Calculated properties

Crystal	Space group	Theory	Specific surface energy [J m⁻²]
Hg2SeS (112) surface	P-4m2	DFT-LDA	0.31